- triclinic Bi12PdTa3O27F (01-1) (No. 1): r2SCAN (remark: may be polar) specific surface energy 0.65 J m⁻²
- K3NaRu2O8 (C2/c), (001) surface: r2SCAN specific surface energy 0.36 J m⁻²